K3P (0001) in P6_3/mmc (t_film = 20.3 Å) was studied in HSE06, where its calculated band gap equals 0.73 eV.
Within r²SCAN, ZrTiInN (11-20) in P-6m2 (t_film = 6.4 Å) is found to have a work function of 3.32 eV.
Within LDA, Ge4Si (100) in C2/m (11.4 Å thick hydrogen-passivated film) (remark: doubtful: the cell's symmetry or starting geometry may have kept it from a lower structure) is found to have a calculated band gap of 0.93 eV. As measured, bulk Ge0.8Si0.2 (alloy, Fd-3m) has a band gap of 0.86 eV (single crystal).
Within PBE, substitutional Si on the Ga site in CuPt-ordered InGaAs2 (sublattice concentration 1/7) is found to have a lattice constant a of 4.234 Å, a lattice constant c of 20.73 Å, a mean distance from the doped site to its 4 nearest neighbours of 2.467 Å and a change in volume per atom of 0.412 %.
Within HSE06@PBE, CaC2-I (110) in I4/mmm (t_film = 8.1 Å) is found to have a calculated band gap of 2.90 eV.
Substitutional Ti on the Y site (site 2 of 2) in Y2Sc2InN5 in R3m (doped with 12.5% titanium) was studied in PBE, where its lattice constant a equals 3.323 Å, its lattice constant c equals 40.31 Å, its mean distance from the doped site to its 6 nearest neighbours equals 2.229 Å and its change in volume per atom equals -1.889 %.
A neutral Nb vacancy defect (site 1 of 2) in Ti4Nb3Al9 in P4/mmm (32-atom cell, chemical potentials of the pure elements) was studied in MS2 (remark: doubtful: it includes the strain energy of another functional's geometry), where its formation energy equals 1.84 eV.
layered hexagonal AlN (10-10) (t_film = 17.2 Å) was studied in PBE0@PBE, where its electron affinity equals 2.00 eV. When AlN (wurtzite, P63mc) is measured, the electron affinity is 1.9 eV (298 K).
A sheet of Hf2ZrSe5Te was studied in PBE, where its electron affinity equals 4.95 eV.
Ti2SnGeO8 (010) in Immm (t_film = 9.8 Å) was studied in rigid-ion Morse (force field), where its surface energy equals 1.75 J/m2.
Within PBE+D3(BJ), a sheet of BiSbTe3 in R3m (number of layers: 3) is found to have a cleavage energy of 0.47 J/m2.
A sheet of AsI3 in P-31m (3 layers) was studied in PBE+D3(BJ), where its mean distance to the nearest neighbour equals 2.870 Å, its height between the outermost atoms equals 17.04 Å and its mean spacing of the layers equals 6.837 Å.
Within PBEsol, the neutral H interstitial in Li5SbO5 in C2/m (44-atom supercell) (remark: doubtful: the moment doesn't fit the electron count, so bands are partly filled on this k-mesh) is found to have a net spin moment of the cell of 0.555 μB and a largest spin moment on one atom of 0.125 μB.
The (010) surface of lautite (CuAsS) in Pnma (3.8 Å film) was studied in PBE (remark: doubtful: it includes the strain energy of another functional's geometry), where its surface energy equals 0.37 J/m2.
Within PBE, Ta3Ge2Si4 (001) in C222 (t_film = 13.3 Å) is found to have a mean distance to the nearest neighbour of 2.573 Å, a distance between the film's outermost nuclei of 11.47 Å and a shortest distance between two atoms of 2.513 Å.
Within PBE, Mg2AgCuAs2 (001) in P-4m2 (t_film = 19.9 Å) is found to have a density of states within about 0.2 eV of the Fermi level of 0.083 states/eV per atom.
Ta4SiC3 in Pm-3m was studied in PBEsol, where its density of states within about 0.4 eV of the Fermi level equals 0.391 states/eV per atom.
Within r²SCAN, the (11-20) surface of Y2ScGaN4 in R3m (4.9 Å film) is found to have a surface energy of 2.02 J/m2.
MgHg3SO3 in P3m1 was studied in MACE-MPA-0 (machine-learned potential), where its formation energy equals -0.65 eV/atom.
Substitutional Nb on the Mo site in MoGeSi in I4mm (sublattice concentration 1/9) was studied in PBEsol, where its substitution energy equals -0.11 eV.
Within PBEsol, TaNbN2 (100) in Imm2 (t_film = 4.4 Å) is found to have a density of states within about 0.2 eV of the Fermi level of 0.821 states/eV per atom.
Within PBE, substitutional B on the C site (next to 6 Ta) in HfTa3C4 in Pm-3m (sublattice concentration 1/16) (remark: doubtful) is found to have a substitution energy of -0.14 eV.
Within SevenNet-l3i5 (machine-learned potential), Cu2GaAlO4 in P-3m1 is found to have a shear modulus (Hill average) of 64.07 GPa, a Young's modulus (Hill average) of 170.1 GPa, an elastic constant C11 of 239.1 GPa, an elastic constant C12 of 80.39 GPa, an elastic constant C13 of 106.0 GPa and an elastic constant C33 of 508.6 GPa.
Mo4IrPt3 in Pmm2 was studied in PBE (remark: doubtful: the average over energy may be far from the value at the Fermi level itself, and can even change the other way), where its density of states within about 0.4 eV of the Fermi level equals 0.610 states/eV per atom.
GeSiN2O (001) in P2_1 (t_film = 4.8 Å) was studied in WC, where its ionization energy equals 6.47 eV.
Within HSE06, a neutral Al vacancy defect (site 1 of 2) in defect chalcopyrite CdAl2Te4 in I-4 (35-atom supercell) is found to have a calculated gap between filled and empty levels of 1.120 eV, a net spin moment of the cell of 1 μB and a largest spin moment on one atom of 0.271 μB.
CaF2 (010) in Pnma (t_film = 8.9 Å) was studied in LDA, where its electron affinity equals 0.76 eV.
γ-LiAlO2 (001) (t_film = 7.8 Å) was studied in LDA, where its ionization energy equals 6.61 eV.
Within r²SCAN, ThCu2Ge2 (100) in I4/mmm (t_film = 4.1 Å) is found to have a work function of 4.19 eV.
Pb substituting for Ga in InGaSe2 in P-6m2 (1 in 8) was studied in vdW-DF2 (remark: doubtful: the moment doesn't fit the electron count, so bands are partly filled on this k-mesh), where its calculated gap between filled and empty levels equals 0.000 eV.
A neutral Al-on-In antisite in InAl3O6 in R3 (40-atom cell) was studied in PBE+D3(BJ), where its calculated widest gap near the Fermi level equals 3.995 eV and its calculated gap between filled and empty levels equals 3.995 eV.
Substitutional N on the C site (next to 4 Si) in NbSi4C5 in Cm (sublattice concentration 1/25) was studied in PBEsol, where its lattice constant a equals 5.402 Å, its lattice constant b equals 16.01 Å, its lattice constant c equals 3.088 Å, its mean distance from the doped site to its 4 nearest neighbours equals 1.917 Å and its change in volume per atom equals -0.478 %.